We ran PET-OMat-S (machine-learned potential) on Na3InP2 (Ibam, no. 72) (-1% biaxial strain parallel to (001)) and found that its E_strain is 0.693 meV/atom and its average in-plane normal stress (+ tensile, − compressive) is -0.425 GPa. We ran SevenNet-0 (machine-learned potential) on Hf2V3Co (R-3m) (-2% uniaxial strain along [11-20]) and found that its E_strain is 1.327 meV/atom and its σ (uniaxial, tension positive) is -1.258 GPa. When CdZn4SeTe4 (R3m, no. 160) (-1.2% biaxial strain parallel to (10-10)) is calculated with r²SCAN+D4, the E_strain is 2.378 meV/atom and the average in-plane normal stress (+ tensile, − compressive) is -1.128 GPa. When Cs2SeF2Cl4 (I4/mmm, no. 139) (+0.75% [110] uniaxial strain) is calculated with r2SCAN meta-GGA, the E_strain is 0.066 meV/atom and the σ (uniaxial, tension positive) is 0.096 GPa. We ran r2SCAN meta-GGA on velikite (Cu2HgSnS4) (-2.4% [100] uniaxial strain) and found that its E_strain is 1.549 meV/atom and its σ (uniaxial, tension positive) is -0.945 GPa. When hexagonal WSi2 (P6222, no. 180) (+1% [1-100] uniaxial strain) is calculated with DFT (PBEsol), the E_strain is 1.599 meV/atom and the σ (uniaxial, tension positive) is 3.795 GPa. We ran r2SCAN meta-GGA on RbCdIrBr4Cl2 (C2, no. 5) (+2.4% biaxial strain parallel to (100)) and found that its E_strain is 2.546 meV/atom and its average in-plane normal stress (+ tensile, − compressive) is 0.496 GPa. We ran GFN1-xTB (tight binding) on wurtzite GaN (P63mc) (+1% biaxial strain in the (10-10) plane) and found that its E_strain is 1.591 meV/atom and its average in-plane normal stress (+ tensile, − compressive) is 1.947 GPa. We ran rVV10 on Mg2Al2S3Te2 (P-3m1) (-0.8% biaxial strain in the (0001) plane) and found that its E_strain is 1.084 meV/atom and its average in-plane normal stress (+ tensile, − compressive) is -0.894 GPa. When Cu2CdSiSSe3 (Cm, no. 8) (-1.6% [100] uniaxial strain) is calculated with r2SCAN meta-GGA, the E_strain is 1.299 meV/atom and the σ (uniaxial, tension positive) is -1.215 GPa. We ran EAM (force field) on TaPt5 (C2/m) (+1.5% biaxial strain in the (001) plane) and found that its E_strain is 2.594 meV/atom and its average in-plane normal stress (+ tensile, − compressive) is 1.616 GPa. When ordered Mg0.5Zn0.5O (I41/amd, no. 141) (-2.4% [001] uniaxial strain) is calculated with r2SCAN meta-GGA, the E_strain is 3.531 meV/atom and the σ (uniaxial, tension positive) is -5.052 GPa. When GaAl3BAs5 (R3m) (-2.25% biaxial strain in the (0001) plane, other dimensions held) is calculated with DFT (PBEsol), the E_strain is 12.75 meV/atom and the average in-plane normal stress (+ tensile, − compressive) is -4.537 GPa. When Ba2ZnSeO6 (Fm-3m, no. 225) (+2.4% biaxial strain parallel to (001)) is calculated with r2SCAN meta-GGA, the E_strain is 3.228 meV/atom and the average in-plane normal stress (+ tensile, − compressive) is 1.657 GPa. We ran r2SCAN meta-GGA on monoclinic WO3 (P21/c, no. 14) (+2% [010] uniaxial strain) (remark: doubtful: the cells may differ in a second way, such as a distortion that only some of them made, so their differences needn't come from the stated change) and found that its E_strain is -0.435 meV/atom and its σ (uniaxial, tension positive) is 1.131 GPa. We ran DFT (PBEsol) on CuAgHgSnS4 (I-4, no. 82) (+0.75% biaxial strain parallel to (001)) and found that its E_strain is 0.431 meV/atom and its average in-plane normal stress (+ tensile, − compressive) is 0.414 GPa.